First-principles data

At the r²SCAN+rVV10 level, ordered CoPSe₀.₅S₀.₅ [P2₁, #4] shows an alloy formation enthalpy from the P213 parent compounds CoPS and CoPSe of 14.82 meV/atom.